Computed values

## Al4Pt2Li (R-3m, No. 166)
r2SCAN, from the optical spectrum results
Drude plasma frequency: 7.59 eV

## InPdCa (P-62m, No. 189)
r2SCAN, from the optical spectrum results
Drude plasma frequency: 4.54 eV

## RuWTa2 (Fm-3m, No. 225)
r2SCAN, from the optical spectrum results
Drude plasma frequency: 3.85 eV

## GaPtSi (Pnma, No. 62), wavelength: 633, thickness: 10
PBE, from the optical spectrum results
Drude plasma frequency: 6.29 eV

## In2Mg2Li (Cmcm, No. 63), wavelength: 300, thickness: 10
PBEsol, from the optical spectrum results
Drude plasma frequency: 5.75 eV

## MgPtGa2 (Fm-3m)
r2SCAN, from the optical spectrum results
Drude plasma frequency: 5.83 eV

## Pd3C2O2 (P-31m, No. 162), wavelength: 775, thickness: 10
r2SCAN+rVV10, from the optical spectrum results
Drude plasma frequency: 3.78 eV

## Pt2TiK3 (P-3m1, No. 164), wavelength: 633, thickness: 10
PBEsol, from the optical spectrum results
Drude plasma frequency: 2.51 eV

## CuPtY2 (Fm-3m, No. 225)
r2SCAN, from the optical spectrum results
Drude plasma frequency: 5.28 eV

## CdPtMg2 (Fm-3m, No. 225), wavelength: 633, thickness: 10
PBE, from the optical spectrum results
Drude plasma frequency: 7.52 eV

## CdPdSb (F-43m, No. 216)
r2SCAN, from the optical spectrum results
Drude plasma frequency: 6.29 eV

## ThCl2 (P-3m1, No. 164)
r2SCAN+rVV10, from the optical spectrum results
Drude plasma frequency: 3.33 eV

## Cu2Y3Si4 (P-62m, No. 189)
r2SCAN, from the optical spectrum results
Drude plasma frequency: 3.38 eV

## ZnSrBa (I4mm, No. 107), wavelength: 633, thickness: 10
PBE, from the optical spectrum results
Drude plasma frequency: 3.37 eV

## Li8OF3 (R-3m, No. 166)
r2SCAN+rVV10, from the optical spectrum results
Drude plasma frequency: 3.99 eV

## ThAsN (I4/mmm), wavelength: 1064, thickness: 10
r2SCAN, from the optical spectrum results
Drude plasma frequency: 5.59 eV

## CaMg2Pt (Pnma), wavelength: 350, thickness: 10
PBEsol, from the optical spectrum results
Drude plasma frequency: 3.78 eV

## Sn2Pb4CaSr (P4/mmm, No. 123)
r2SCAN, from the optical spectrum results
Drude plasma frequency: 4.36 eV

## C14 Laves phase BaNa2, wavelength: 633, thickness: 10
r2SCAN, from the optical spectrum results
Drude plasma frequency: 2.24 eV

## Ta3KS6 (R32, No. 155)
r2SCAN+rVV10, from the optical spectrum results
Drude plasma frequency: 2.53 eV

## Pt3OsZr2Sc2 (Pn-3m, No. 224)
r2SCAN, from the optical spectrum results
Drude plasma frequency: 5.18 eV

## HgGe3Te4 (Pm-3m, No. 221)
r2SCAN+rVV10, from the optical spectrum results
Drude plasma frequency: 2.13 eV

## InCd2Ca (Fm-3m, No. 225)
r2SCAN, from the optical spectrum results
Drude plasma frequency: 6.66 eV

## Ni2CaP2 (I4/mmm, No. 139)
r2SCAN, from the optical spectrum results
Drude plasma frequency: 4.69 eV

## Rh2YLu (Fm-3m, No. 225), wavelength: 633, thickness: 10
r2SCAN, from the optical spectrum results
Drude plasma frequency: 4.88 eV

## Au3Cs2 (Immm, No. 71)
r2SCAN+rVV10, from the optical spectrum results
Drude plasma frequency: 3.74 eV

## Zr2Cu (I4/mmm)
r2SCAN+rVV10, from the optical spectrum results
Drude plasma frequency: 3.94 eV

## PtNaB (P-6m2, No. 187), wavelength: 633, thickness: 10
PBEsol, from the optical spectrum results
Drude plasma frequency: 6.72 eV

## CuGaAl (F-43m)
r2SCAN, from the optical spectrum results
Drude plasma frequency: 8.41 eV

## SnPd2Li2 (R-3m, No. 166), wavelength: 633, thickness: 10
PBE, from the optical spectrum results
Drude plasma frequency: 6.10 eV

## HgY4Te3 (Pm-3m, No. 221)
r2SCAN+rVV10, from the optical spectrum results
Drude plasma frequency: 2.89 eV

## InMg2Sr2 (Immm, No. 71), wavelength: 350, thickness: 10
PBEsol, from the optical spectrum results
Drude plasma frequency: 3.58 eV